Compound & Space group & Functional & Remark & Energy of formation [eV/atom] \\
\hline
K2HgZnAs2 & P-6m2 & PBE+D3 & - & -0.38 \\
Cd$_3$HgZn$_2$S$_6$ (cadmium mercury zinc sulfide) & Cm, #8 & LDA & doubtful: it includes the strain energy of another functional's geometry & -0.65 \\